Computed values

| Compound | System | Functional | Remark | Result |
|---|---|---|---|---|
| a-SiO₂ (4.1 OH/nm²) | tricarbonyl(1,3-cyclohexadiene)ruthenium adsorbed on a full inhibitor layer of butylphosphonic acid (bound by BuPO3H2 + OH* → PC4H10O3* + H2O; 3.4 per nm²), 1.45 nm² cell | transition-state theory on HSE06-D3(BJ)//r²SCAN+rVV10 | not checked against measurements; one patch of a glass that a learned potential made; the slab has a lower form; with estimated vibrations | activation energy for molecular desorption from the Arrhenius equation at 250 °C 0.53 eV; lg(k_des/s⁻¹), molecular desorption, T = 150 °C 11.7; lg(k_des/s⁻¹), molecular desorption, T = 250 °C 12.9 |
| amorphous Al2O3 with 7.2 OH per nm² | MoCl5 adsorbed on a full inhibitor layer of bis(dimethylamino)dimethylsilane (bound by SiMe2(NMe2)2 + H* → SiC4H12N* + C2H7N; 1.8 per nm²), 1.11 nm² cell | transition-state theory on r²SCAN+rVV10 | not checked against measurements; it binds more strongly between the inhibitors; one patch of a glass that a learned potential made; the slab has a lower form; with estimated vibrations | activation energy for molecular desorption from the Arrhenius equation at 400 °C 0.53 eV; log10 of the desorption prefactor of the molecularly adsorbed species in s⁻¹ at 400 °C 16.5; lg(k_des/s⁻¹), molecular desorption, T = 250 °C 11.4; lg(k_des/s⁻¹), molecular desorption, T = 400 °C 12.6 |